monoclinic Ga₂O₃, C dopant on an O site next to a Ca dopant on a Ga site, charge 0, spin 1/2, on the O site with 3 Ga at a mean 1.91 Å and the Ga site with 6 O at a mean 2.00 Å, about C1 symmetry, nucleus: Ca with 5 O at 2.16 to 2.34 Å and 1 C at 2.58 Å, part of the defect, 2.58 Å from the atom with the most spin / DD-PBE0 on HSE06 geometries / quadrupole coupling eQVzz/h of ⁴³Ca: -5.42 MHz / net spin on the atom (in its Voronoi cell): 0.039 electrons
corundum (Al₂O₃), Ca dopant on an Al site next to a Cl dopant on an O site, charge +1, spin 1/2, about C1 symmetry, nucleus: Ca with 7 O at 2.09 to 2.86 Å and 1 Cl at 2.51 Å, part of the defect, 4.0 Å from the atom with the most spin / DFT-HSE06 / quadrupole coupling eQVzz/h of ⁴³Ca: -5.25 MHz / field-gradient asymmetry η: 0.22 / net spin on the atom (in its Voronoi cell): 0.016 electrons / net s spin on the atom (in its PAW sphere): 0.003 electrons / net p spin on the atom (in its PAW sphere): 0.006 electrons / net d spin on the atom (in its PAW sphere): 0.011 electrons